Simulation summary

1. CH3O(ads) on CH2CHCH2-precovered Ir(211) with a CH2CHCH2 areal density of 1.8 × 10^14 cm⁻², supercell area of 1.09 nm²: rev-vdW-DF2 minimum bond length from adsorbed-species oxygen to surface iridium 2.11 angstrom, C–H bond distance in the adsorbate 1.10 angstrom, C–O bond distance in the adsorbate 1.44 angstrom